First-principles data

| Formula | Space group | Case | Method | Remark | Isotropic ⁹¹Zr HFCC [MHz] |
|---|---|---|---|---|---|
| HfZrO4 | Pc | La on Hf's site next to a vacancy of O, polar orthorhombic phase, Hf and Zr in alternate (001) planes, charge +2, spin 1/2, on the O site with 2 Hf and 1 Zr at a mean 2.11 Å, about C1 symmetry, nucleus: Zr with 7 O at 2.03 to 2.28 Å, 2.28 Å from the atom with the most spin | r2SCAN on HSE06 geometries | the defect's images may have set the spin's place; the isotropic part is numerically unsure by about 3 MHz; the isotropic part lacks core polarization; in a test radical the isotropic part was over 25% off the all-electron value | 4.62 |
| m-zirconium oxide | - | Cr on the Zr site (CrZr), charge +1, spin 1/2, about C1 symmetry, nucleus: Zr with 7 O at 2.06 to 2.31 Å, 3.33 Å from the atom with the most spin | DD-PBE0 on HSE06 geometries | hardly checked against measurements for such a metal; the isotropic part is numerically unsure by about 3 MHz; the isotropic part lacks core polarization | -9.60 |